{"formula": "HoCu3CrTi3O12", "sg": "P1", "xc": "r2SCAN+U", "formation energy [eV per atom]": -2.5}
{"formula": "orthorhombic TcNb₉Hf₂", "sg": "Pmma, no. 51", "xc": "r²SCAN", "formation energy [eV per atom]": -0.1}
{"formula": "trigonal Ti₂O₂N", "sg": "P3̄m1, no. 164", "xc": "r²SCAN", "formation energy [eV per atom]": -2.6}
{"formula": "HfZrO4", "sg": "Cmmm", "xc": "PBE0", "formation energy [eV per atom]": -3.6}
{"formula": "monoclinic VCrLi₂O₄", "sg": "P2/m, no. 10", "xc": "r2SCAN+U", "formation energy [eV per atom]": -2.4}
{"formula": "orthorhombic TiHgK₂O₄", "sg": "Pnma, no. 62", "xc": "HSE06+D3", "formation energy [eV per atom]": -1.9}
{"formula": "tetragonal CdCsP", "sg": "I4₁/acd, no. 142", "xc": "r2SCAN+rVV10", "formation energy [eV per atom]": -0.4}
{"formula": "orthorhombic PdKRbP₂", "sg": "Cmcm, no. 63", "xc": "r2SCAN+rVV10", "formation energy [eV per atom]": -0.6}
{"formula": "Mn5TiO12", "sg": "Cmmm", "xc": "HSE06", "formation energy [eV per atom]": -1.9}
{"formula": "rhombohedral Be₂ZnN₂", "sg": "R3̄m, no. 166", "xc": "HSE06", "formation energy [eV per atom]": -0.6}
{"formula": "rhombohedral Mg₃N₂ (magnesium nitride)", "sg": "R3m, no. 160", "measured": "Mg3N2 (Ia-3): formation enthalpy -110.7 kcal/mol (from heat of explosion of lead azide-metal powder mixtures, explosion calorimetry)", "xc": "r²SCAN", "formation energy [eV per atom]": -0.8}
{"formula": "LaPrNiN2", "sg": "Pnma", "xc": "r²SCAN", "formation energy [eV per atom]": -1.2}